In diffusion along the Σ7 (21-30)[0001] symmetric tilt grain boundary in hcp Ru | RPBE (remark: the same calculation in r2SCAN missed its lab check) | E_seg relative to the most stable bulk Ru site (negative = bound): -1.74 eV
Mn diffusion along the coincidence interface of Ru(0001) with Ti-terminated TiN(111), 16:13 heterointerface supercell, azimuthal angle 13.9°, misfit strain of 0.3% and 0.3% accommodated in TiN | RPBE (remark: the same calculation in r2SCAN missed its lab check; an idealized interface) | E_seg relative to the most stable bulk Ru site (negative = bound): -0.10 eV
Ta diffusion along the coincidence interface of Ru(0001) with Si-terminated 3C-SiC(111), matched at 4:3 surface cells, rotated by 30°, SiC strained by 1.4% and 1.4% | r2SCAN meta-GGA (remark: this method missed its lab check; an idealized interface) | E_seg relative to the most stable bulk Ru site (negative = bound): -0.90 eV